Calculated properties

Within HSE03, a (0 1 0)-oriented surface of CuInSTe (Cc) (film thickness 12.4 Å) is found to have a calculated bandgap of 1.44 eV.

Within r2SCAN meta-GGA, a (11-20)-oriented surface of KTlAu2Te2 (P-3m1) (film thickness 9.3 Å) is found to have a calculated bandgap of 1.89 eV.

Mg4Co3IrSn4 (I-42m) was studied in DFT (PBEsol), where its calculated bandgap equals 0.00 eV.

Within HSE06 hybrid DFT, a (0 0 1)-oriented surface of RbBeI3 (C2/m) (film thickness 18.0 Å) is found to have a calculated bandgap of 4.97 eV.

Within DFT-LDA, V2IrTe6 (C2/m) is found to have a calculated bandgap of 0.00 eV.

Cd3ZnTe4 (Cm) was studied in DFT-LDA, where its calculated bandgap equals 0.57 eV.

Within HSE06 hybrid DFT, a (1 0 0)-oriented surface of WAl (P4/nmm) (film thickness 13.0 Å) is found to have a calculated bandgap of 0.00 eV.

Within HISS, a (1 0 0)-oriented surface of LaNiCuSi2 (I-4m2) (film thickness 8.2 Å) is found to have a calculated bandgap of 0.00 eV.